formula	case	theory	remark	result
gas-phase reaction Hf(SiH3)(OMe)3 → Hf(OMe)3 + SiH3	-	a collision-limit estimate on ωB97M-V//PBE0-D3(BJ)	not checked against measurements	log10 of the upper limit to the high-pressure-limit rate constant (s⁻¹) at 200 °C -12.5; log10 of the upper limit to the high-pressure-limit rate constant (s⁻¹) at 300 °C -7.1; log10 of the upper limit to the high-pressure-limit rate constant (s⁻¹) at 400 °C -3.2
Ga dangling bond (backed by three As) with Ge in place of the Ga near the interface of Al2O3 on In0.5Ga0.5As(110)	0.8 Å into the In0.5Ga0.5As from interface 2, the lower (110) face of In0.5Ga0.5As against Al2O3	HSE	one site in one model	spin-only total magnetic moment of the supercell, charge state 0 0.00 μB; length of the shortest bond formed by the Ge atom, with As, charge state 0 2.536 Å; IAO charge on the germanium atom (q = 0) 0.04 e
oxygen interstitial in a-In2O3	at a site where it rests at charge 0 as a peroxide ion, with O bonded to In at 2.16 Å, In at 2.22 Å, and O bonded to In at 2.11 Å, In at 2.33 Å, In at 2.53 Å	DD-PBE0	a learned potential made the glass; not checked against measurements, and a related check on crystals missed; one site in one model	(0/2−) thermodynamic transition level below the conduction band edge 0.96 eV; (0/2−) thermodynamic transition level above the valence band edge 1.70 eV
As2Se3 glass	reaction As-Se + H2 → As-H + H-Se of one molecule with one As-Se bond, at one 2.67 Å bond picked for a low transition state, with the attacked As bonded to 3 Se, and the leaving Se to 2 As at an angle of 108° to the bond	PBE0-D3(BJ) on r²SCAN+rVV10 geometries	barely checked against measurements; a learned potential made the glass; probably about 0.2 eV too low, to judge by coupled cluster on molecules	transition-state energy relative to the gas-phase molecule and pristine glass 1.10 eV; transition-state energy above the molecule's lowest state beside the bond 0.90 eV
sapphire (Al2O3)	pair made of Si incorporated on the Al sublattice and Ca incorporated on the Al sublattice, charge +1, spin 1/2, about C1 symmetry, nucleus: Al with 6 O at 1.85 to 1.99 Å, 1.87 Å from the atom with the most spin	DD-PBE0 on HSE06 geometries	the isotropic part lacks core polarization	²⁷Al isotropic hyperfine coupling constant -12.5 MHz; ²⁷Al anisotropic hyperfine constant b (A∥ = a + 2b) 0.76 MHz
initially bare GaN(10-10), after replacing 2.0 N per nm² by 3 F each	removal of one surface atom as GaF3(g), 0.99 nm² cell	r²SCAN+rVV10	not checked against measurements; an upper bound	removal energy at the easiest site found, with any ligands taken from the surface 4.37 eV
a-SiOₓ (x = 1.75, Si40O70 model)	one triplet O2 molecule, at one cell's lowest site, centred 3.26 Å from the nearest atom of the undisturbed glass, closest contact O to O 3.21 Å	rev-vdW-DF2 on r²SCAN+rVV10 geometries	not checked against measurements; the glass is a bond-switching model; the search can miss sites where the gas takes an electron or reacts	E_sol (vs. free gas, < 0 if bound) -0.29 eV
amorphous indium-gallium oxide (1:2 In:Ga)	Ga atom (with a share of the trapped electrons; neighbours O at 1.82, 1.88 and 1.90 Å; nearest metal In at 2.58 Å; 1.65 Å from the defect) at an O vacancy with one H 3.6 Å away (charge -1; as H on metal; the missing O was bonded to 1 In and 2 Ga; the metals nearest to the vacant site are In at 1.5 Å, Ga at 1.7 Å, In at 2.5 Å, Ga at 3.0 Å and Ga at 3.3 Å)	r²SCAN	not checked against measurements; a learned potential made the glass; metals trap two of the electrons, and in HSE06 such forms are almost never as stable as charge +1; without the cell's charged background, about 0.2 eV higher per unit of positive charge; with the core hole its sign may differ	initial-state contribution to the Ga 1s binding energy shift from the average over Ga atoms in the defect-free film -0.39 eV; Ga 1s BE shift (initial state only, same atom, defective minus pristine) -0.34 eV